H interstitial in 4:2:3 (In:Ga:Zn) amorphous In-Ga-Zn oxide, number of atoms: 168, sample index: 3, Fermi level: CBM, reference: ½H2 by r2SCAN meta-GGA (remark: a learned potential made the glass; not checked against measurements; includes a lasting rearrangement of the glass) → E_form at the most stable site (OH beside 2 trapped e⁻, q = -1) -0.42 eV
O vacancy in amorphous In–Ga–Zn–O with a cation ratio In:Ga:Zn of 3:2:1, number of atoms: 174, sample index: 2, Fermi level: CBM, reference: ½O2 by r2SCAN meta-GGA (remark: a learned potential made the glass; not checked against measurements) → formation energy of the most favorable site in the 0 charge state 1.80 eV
interstitial H in non-crystalline In-Zn oxide of metal ratio In:Zn = 1:1, number of atoms: 162, sample index: 6, Fermi level: CBM, reference: ½H2 by HISS (remark: a learned potential made the glass; not checked against measurements) → formation energy of the most favorable site in the +1 charge state -0.86 eV, most-stable-site formation energy (charge -1, only hydridic H counted at -1) 0.22 eV
interstitial H in non-crystalline In-Zn oxide of metal ratio In:Zn = 5:1, number of atoms: 174, sample index: 7, Fermi level: CBM, reference: ½H2 by HSE06 hybrid DFT (remark: a learned potential made the glass; not checked against measurements) → formation energy of the most favorable site in the +1 charge state -1.60 eV, most-stable-site formation energy (charge -1, only hydridic H counted at -1) 0.98 eV
hydrogen interstitial in low-density a-InGaZnO4 with a density of 5.53 g cm⁻³, number of atoms: 168, sample index: 3, Fermi level: CBM, reference: ½H2 by HSE06 (relaxed in HSE06) (remark: a learned potential made the glass; not checked against measurements; includes a lasting rearrangement of the glass) → E_form at the most stable site (OH beside 2 trapped e⁻, q = -1) -0.04 eV
H interstitial in 1:3:2 (In:Ga:Zn) amorphous In-Ga-Zn oxide, average over samples, Fermi energy at the conduction band bottom, with respect to ½H2 by r2SCAN meta-GGA (remark: a learned potential made the glass; not checked against measurements) → formation energy of the most favorable site in the +1 charge state -0.95 eV, most-stable-site formation energy (charge -1, only hydridic H counted at -1) 0.66 eV
H interstitial in 1:4:1 (In:Ga:Zn) amorphous In-Ga-Zn oxide, number of atoms: 174, sample index: 2, Fermi level: CBM, reference: ½H2 by HSE06 (relaxed in HSE06) (remark: a learned potential made the glass; not checked against measurements) → formation energy of the most favorable site in the +1 charge state -0.50 eV, most-stable-site formation energy (charge -1, only hydridic H counted at -1) 0.54 eV, E_form at the most stable site (OH beside 2 trapped e⁻, q = -1) -0.27 eV
H interstitial in 3:1:1 (In:Ga:Zn) amorphous In-Ga-Zn oxide, number of atoms: 168, sample index: 7, Fermi level: CBM, reference: ½H2 by HSE06 (relaxed in HSE06) (remark: a learned potential made the glass; not checked against measurements) → formation energy of the most favorable site in the +1 charge state -1.41 eV, most-stable-site formation energy (charge -1, only hydridic H counted at -1) 0.85 eV, E_form at the most stable site (OH beside 2 trapped e⁻, q = -1) 0.13 eV
an O vacancy in amorphous In-Ga-Zn oxide (In:Ga:Zn = 2:1:1), 171-atom sample no. 8, Fermi level at the conduction band minimum, against ½O2 by DD-PBE0 (remark: a learned potential made the glass; not checked against measurements) → formation energy of the most favorable site in the +2 charge state 2.43 eV, formation energy of the most favorable site in the 0 charge state 2.37 eV
interstitial H in amorphous In-Ga-Zn oxide (In:Ga:Zn = 2:1:3), 162-atom sample no. 1, Fermi level at the conduction band minimum, against ½H2 by HISS (remark: a learned potential made the glass; not checked against measurements; includes a lasting rearrangement of the glass) → E_form at the most stable site (OH beside 2 trapped e⁻, q = -1) 0.09 eV
oxygen vacancy in amorphous Ga–Zn–O (Ga:Zn = 1:5), number of atoms: 150, sample index: 4, Fermi level: CBM, reference: ½O2 by DD-PBE0 (remark: a learned potential made the glass; not checked against measurements) → formation energy of the most favorable site in the +2 charge state 4.07 eV, formation energy of the most favorable site in the 0 charge state 2.92 eV
interstitial H in amorphous In-Ga oxide (In:Ga = 3:1), 180-atom sample no. 2, Fermi level at the conduction band minimum, against ½H2 by DD-PBE0 (remark: a learned potential made the glass; not checked against measurements) → formation energy of the most favorable site in the +1 charge state -1.08 eV, most-stable-site formation energy (charge -1, only hydridic H counted at -1) 0.59 eV, E_form at the most stable site (OH beside 2 trapped e⁻, q = -1) 0.00 eV
H interstitial in 1:1:4 (In:Ga:Zn) amorphous In-Ga-Zn oxide, number of atoms: 156, sample index: 4, Fermi level: CBM, reference: ½H2 by r2SCAN meta-GGA (remark: a learned potential made the glass; not checked against measurements) → formation energy of the most favorable site in the +1 charge state -0.97 eV, most-stable-site formation energy (charge -1, only hydridic H counted at -1) 0.35 eV
O vacancy in amorphous In–Ga–Zn–O with a cation ratio In:Ga:Zn of 1:2:1, number of atoms: 171, sample index: 1, Fermi level: CBM, reference: ½O2 by HSE06 hybrid DFT (remark: a learned potential made the glass; not checked against measurements) → formation energy of the most favorable site in the +2 charge state 2.39 eV, formation energy of the most favorable site in the 0 charge state 2.70 eV
H interstitial in 2:3:1 (In:Ga:Zn) amorphous In-Ga-Zn oxide, number of atoms: 174, sample index: 2, Fermi level: CBM, reference: ½H2 by HSE06 hybrid DFT (remark: a learned potential made the glass; not checked against measurements; includes a lasting rearrangement of the glass) → E_form at the most stable site (OH beside 2 trapped e⁻, q = -1) -0.02 eV
interstitial H in non-crystalline Ga-Zn oxide of metal ratio Ga:Zn = 1:1, number of atoms: 162, sample index: 8, Fermi level: CBM, reference: ½H2 by HISS (remark: a learned potential made the glass; not checked against measurements) → formation energy of the most favorable site in the +1 charge state -0.33 eV, most-stable-site formation energy (charge -1, only hydridic H counted at -1) 0.05 eV, E_form at the most stable site (OH beside 2 trapped e⁻, q = -1) 0.34 eV
an O vacancy in amorphous Ga2O3, 180-atom sample no. 6, Fermi level at the conduction band minimum, against ½O2 by HSE06 (relaxed in HSE06) (remark: a learned potential made the glass; not checked against measurements) → formation energy of the most favorable site in the 0 charge state 2.94 eV
H interstitial in 2:2:1 (In:Ga:Zn) amorphous In-Ga-Zn oxide, number of atoms: 168, sample index: 1, Fermi level: CBM, reference: ½H2 by HSE06 (relaxed in HSE06) (remark: a learned potential made the glass; not checked against measurements; includes a lasting rearrangement of the glass) → E_form at the most stable site (OH beside 2 trapped e⁻, q = -1) 0.48 eV
interstitial H in amorphous In-Zn oxide (In:Zn = 1:2), 156-atom sample no. 2, Fermi level at the conduction band minimum, against ½H2 by HSE06 hybrid DFT (remark: a learned potential made the glass; not checked against measurements; corrected for the glass's own relaxation) → formation energy of the most favorable site in the +1 charge state -1.53 eV
oxygen vacancy in amorphous Ga–Zn–O (Ga:Zn = 5:1), number of atoms: 174, sample index: 2, Fermi level: CBM, reference: ½O2 by HISS (remark: a learned potential made the glass; not checked against measurements) → formation energy of the most favorable site in the +2 charge state 4.16 eV, formation energy of the most favorable site in the 0 charge state 3.32 eV
interstitial H in amorphous In-Ga-Zn oxide (In:Ga:Zn = 5:1:6), 162-atom sample no. 2, Fermi level at the conduction band minimum, against ½H2 by HISS (remark: a learned potential made the glass; not checked against measurements; includes a lasting rearrangement of the glass) → E_form at the most stable site (OH beside 2 trapped e⁻, q = -1) -0.04 eV
interstitial H in non-crystalline In-Zn oxide of metal ratio In:Zn = 1:5, number of atoms: 150, sample index: 4, Fermi level: CBM, reference: ½H2 by HSE06 (relaxed in HSE06) (remark: a learned potential made the glass; not checked against measurements) → formation energy of the most favorable site in the +1 charge state -1.10 eV, most-stable-site formation energy (charge -1, only hydridic H counted at -1) 0.65 eV
interstitial H in amorphous In-Sn-Zn oxide (In:Sn:Zn = 3:1:2), 145-atom sample no. 4, Fermi level at the conduction band minimum, against ½H2 by r2SCAN meta-GGA (remark: a learned potential made the glass; not checked against measurements; the trap may ionise in a larger cell) → E_form at the most stable site (OH beside 2 trapped e⁻, q = -1) 0.16 eV
an O vacancy in amorphous In-Ga oxide (In:Ga = 2:1), 180-atom sample no. 6, Fermi level at the conduction band minimum, against ½O2 by HSE06 (relaxed in HSE06) (remark: a learned potential made the glass; not checked against measurements) → formation energy of the most favorable site in the 0 charge state 2.32 eV
an O vacancy in amorphous In-Ga-Zn oxide (In:Ga:Zn = 10:1:1), 177-atom sample no. 4, Fermi level at the conduction band minimum, against ½O2 by r2SCAN meta-GGA (remark: a learned potential made the glass; not checked against measurements) → formation energy of the most favorable site in the +2 charge state 0.99 eV
interstitial H in amorphous In-Ga-Sn oxide (In:Ga:Sn = 4:1:1), 155-atom sample no. 1, Fermi level at the conduction band minimum, against ½H2 by r2SCAN meta-GGA (remark: a learned potential made the glass; not checked against measurements; the trap may ionise in a larger cell) → E_form at the most stable site (OH beside 2 trapped e⁻, q = -1) 0.26 eV
an O vacancy in amorphous Ga-Zn oxide (Ga:Zn = 2:1), 168-atom sample no. 6, Fermi level at the conduction band minimum, against ½O2 by r2SCAN meta-GGA (remark: a learned potential made the glass; not checked against measurements; corrected for the glass's own relaxation) → formation energy of the most favorable site in the 0 charge state 2.73 eV
interstitial H in amorphous In-Ga-Zn oxide (In:Ga:Zn = 4:1:1), 174-atom sample no. 4, Fermi level at the conduction band minimum, against ½H2 by HSE06 (relaxed in HSE06) (remark: a learned potential made the glass; not checked against measurements) → formation energy of the most favorable site in the +1 charge state -1.53 eV, most-stable-site formation energy (charge -1, only hydridic H counted at -1) 0.69 eV
an O vacancy in amorphous Ga-Zn oxide (Ga:Zn = 1:2), 156-atom sample no. 4, Fermi level at the conduction band minimum, against ½O2 by HSE06 (relaxed in HSE06) (remark: a learned potential made the glass; not checked against measurements) → formation energy of the most favorable site in the +2 charge state 2.96 eV, formation energy of the most favorable site in the 0 charge state 2.83 eV
H interstitial in 1:1:2 (In:Ga:Zn) amorphous In-Ga-Zn oxide, number of atoms: 162, sample index: 7, Fermi level: CBM, reference: ½H2 by r2SCAN meta-GGA (remark: a learned potential made the glass; not checked against measurements; includes a lasting rearrangement of the glass) → E_form at the most stable site (OH beside 2 trapped e⁻, q = -1) 0.30 eV
oxygen vacancy in amorphous In–Zn–O (In:Zn = 2:1), number of atoms: 168, sample index: 4, Fermi level: CBM, reference: ½O2 by r2SCAN meta-GGA (remark: a learned potential made the glass; not checked against measurements) → formation energy of the most favorable site in the +2 charge state 1.06 eV, formation energy of the most favorable site in the 0 charge state 2.64 eV
H interstitial in 5:1:3 (In:Ga:Zn) amorphous In-Ga-Zn oxide, number of atoms: 168, sample index: 5, Fermi level: CBM, reference: ½H2 by HISS (remark: a learned potential made the glass; not checked against measurements) → formation energy of the most favorable site in the +1 charge state -1.34 eV, most-stable-site formation energy (charge -1, only hydridic H counted at -1) 0.61 eV, E_form at the most stable site (OH beside 2 trapped e⁻, q = -1) 0.14 eV